Within DFT (PBEsol), Fe3 cluster on freestanding monolayer MoS2 with one in 16 top S atoms missing (lowest form found, unreacted with the surface) (remark: the same calculation in r2SCAN+rVV10 missed its lab check; each separated part has a vacancy of its own; rests on an intact structure that is metastable against reacting with the surface; a cluster changed between flat and heaped in this method) is found to have a binding energy per atom against isolated adatoms (positive if bound) of 0.01 eV and an energy to detach one atom as an isolated adatom of 0.41 eV.